Computed values

amorphous Ga-Zn oxide (Ga:Zn = 1:2), Ga atom (neighbours O at 1.86, 1.88, 1.89, 1.94 and 2.14 Å; nearest metal Zn at 2.94 Å; 4.63 Å from the defect) at an O vacancy holding one H (charge 0; as H on metal; the missing O was bonded to 3 Ga; nearest metals Ga at 1.7 Å, Ga at 1.9 Å, Ga at 2.3 Å, Zn at 3.4 Å and Zn at 3.7 Å) / HSE06 on r2SCAN geometries (remark: a learned potential made the glass; it may ionize in a larger cell; this form is never the stable one in HSE06) / integrated s spin density within the atom's PAW sphere: 0.007 electrons / p-orbital spin population in the atom's PAW sphere: 0.006 electrons / on-site d spin population (PAW sphere): 0.001 electrons
Si(110), with one H on each top Si atom, then modified (added HCl: 3.2 per nm²), recoil ejection of H from the surface, kick along the outward normal to the H atom, which has 1 H-Si bond to the surface and lies 0.97 Å below the highest atom, 1.25 nm² cell at 0 K, one trajectory after a recoil of 4.168 eV / r2SCAN molecular dynamics / m(H) within the atomic spheres at t = 1.95 fs: 0.00 Bohr magnetons / m(H) within the atomic spheres at t = 4.18 fs: 0.00 Bohr magnetons / m(H) within the atomic spheres at t = 7.2 fs: 0.25 Bohr magnetons / m(H) within the atomic spheres at t = 11.71 fs: 0.34 Bohr magnetons / m(H) within the atomic spheres at t = 19.15 fs: 0.37 Bohr magnetons / m(H) within the atomic spheres at t = 29.19 fs: 0.38 Bohr magnetons
Ruddlesden-Popper Ca4Ti3O10, (001) film at +2% biaxial strain, space group Pc / HSE06 on r2SCAN+rVV10 geometries (remark: not checked against measurements; the Ruddlesden-Popper cell can't hold tilts that may lower it) / calculated electronic band gap: 4.10 eV
SiO₂/4H-SiC structure (polar faces) after nitridation, O atom (bonded to 1 C at 1.43 Å and 1 Si at 1.62 Å with an angle of 137°; 2.6 Å from the defect's centre; 0.6 Å into the amorphous SiO2 from the interface at the C face (000-1) of 4H-SiC) at interstitial H (charge +1; 0.1 Å into the amorphous SiO2 from the interface at the C face (000-1) of 4H-SiC) in a stack / HSE06 ΔSCF (remark: atoms' shifts narrowly missed their lab check; one small model of the interface) / EB − ⟨EB⟩ for O 1s (average taken inside the amorphous SiO₂ without the defect): 0.27 eV
La-doped polar orthorhombic (Pca2_1) Hf₀.₅Zr₀.₅O₂ with La on 6.25% of cation sites, compensating vacancies on 1.56% and uncompensated vacancies on 1.56% of the O sites, stress-free, one quasi-random Hf15Zr15La2O62 cell, uniform polarization reversal with the polar and spacer layers swapping roles / r2SCAN+rVV10 / mean anion travel with respect to the cation sublattice: 0.516 Å / effective charge of an anion over its travel: -1.99 e
additional Cl adatom on Al/Co-terminated CoAl(110) already covered with 6.6 Cl per nm², 0.91 nm² cell / optB88-vdW//rev-vdW-DF2 (remark: the same calculation in rev-vdW-DF2 missed its lab check on clean surfaces) / ΔE_ads (negative for stable adsorption): -2.90 eV / E_ads − E_ads(clean surface), positive if weaker: 0.85 eV
amorphous ternary oxide containing indium and zinc in a mole ratio of 1 to 2, Zn atom (with a share of the trapped electrons; neighbours O at 1.97, 2.01 and 2.43 Å; nearest metal Zn at 2.43 Å; 1.48 Å from the defect) at an O vacancy (charge 0; the missing O was bonded to 1 In and 3 Zn; nearest metals Zn at 1.5 Å, Zn at 1.7 Å, Zn at 1.8 Å, In at 2.8 Å and In at 2.9 Å) / r²SCAN (remark: a learned potential made the glass) / Δns in the atomic sphere relative to the same atom without the defect: 0.12
AlN (aluminum nitride), sulfur-calcium pair (S_N–Ca_Al), charge +1, spin 1/2, about Cs symmetry, nucleus: Al with 4 N at 1.86 to 1.90 Å, 1.9 Å from the atom with the most spin, mean of 2 alike / HSE06 (remark: the isotropic part lacks core polarization) / principal ²⁷Al hyperfine coupling of smallest magnitude: -26.4 MHz / intermediate-magnitude principal component of A(²⁷Al): -28.4 MHz / largest-magnitude principal value of the ²⁷Al hyperfine tensor: -29.2 MHz
gas-phase ion-pair formation e⁻ + BMe2(CH2Ph) → BMe2⁺ + CH2Ph⁻ + e⁻ / PBE0-D3(BJ)//ωB97X-D3(BJ) (remark: not checked against measurements) / thermochemical reaction threshold ΔE(0 K): 9.01 eV
low-density a-InGaZnO₄ (ρ = 5.24 g/cm³), O atom (neighbours Ga at 1.92 Å (which has 4 O), In at 2.16 Å (4 O), In at 2.37 Å (6 O), Zn at 2.37 Å (4 O); 2.19 Å from the defect) at an O vacancy (charge +2; the missing O was bonded to 1 In and 2 Ga; nearest metals Ga at 1.9 Å, Ga at 2.0 Å, In at 2.6 Å, In at 3.0 Å and Zn at 3.5 Å) / r2SCAN with a full core hole (remark: such values missed their lab check; a learned potential made the glass) / oxygen K-edge absorption threshold shift ΔE relative to the same atom in the absence of the defect: 0.49 eV / E_centroid(with defect) − E_centroid(without defect) for the same atom's O K-edge absorption: -0.40 eV
clean Co(0001), ordered monolayer of the carboxylic acid C11H5F17O2 (R-COOH → RCOO* + ½ H2, R = 1H,1H,2H,2H-perfluorodecyl), 3.81 molecules per nm², 2 per cell / BEEF-vdW on rev-vdW-DF2 geometries (remark: not checked against measurements; uncertain by about 0.2 μB) / change in spin moment of the ferromagnetic slab upon adsorption: -0.1 μB per molecule
thermal ALD of Rh on Rh(100) from Rh(EtCp)(chd), then CH3OH, doses: 10 Pa for 2 s then 100 Pa for 10 s, with 5 s purges, chd: 1,3-cyclohexadiene / a mean-field microkinetic model on r2SCAN+rVV10//rev-vdW-DF2 (worse than guessing on published processes) (remark: this model missed its lab check; the model has no sink for the precursor's carbon, so any that stays limits growth; no growth of Rh, with solid C favoured; that may be false, as this functional puts deposition too far uphill) / net GPC (Rh, 100 °C): 0.00 atoms/nm² / net GPC (Rh, 200 °C): 0.00 atoms/nm² / net GPC (Rh, 300 °C): 0.00 atoms/nm² / net GPC (Rh, 400 °C): 0.00 atoms/nm²